DFT results

r²SCAN+rVV10 run on 4H-SiC(0001), with one H on each top Si atom, reaction Si-H* + InMe3 → Si-InMe2* + CH4 (ligand exchange on a hydrogen-ended surface), 0.98 nm² cell (remark: on the hexagonally stacked one of this polytype's two terraces) finished: zero-point correction to the activation barrier (from the adsorbed state) = -0.04 eV, zero-point correction to the transition-state energy (relative to the separated reactants) = -0.01 eV, zero-point correction to the adsorption energy before reaction = 0.04 eV, zero-point correction to the reaction energy (from the separated reactants to the separated products) = 0.08 eV
r²SCAN+rVV10 run on pristine GaAs(001) c(4×4)β, reaction Sb(CH3)3(g) → Sb(CH3)2* + CH3* (dissociative adsorption) at the two atoms of one dimer (bare As and bare As), the dimer is the middle one of its block, 1.28 nm² cell finished: zero-point correction to the activation barrier (from the adsorbed state) = -0.08 eV, zero-point correction to the transition-state energy (relative to the separated reactants) = -0.05 eV, zero-point correction to the adsorption energy before reaction = 0.03 eV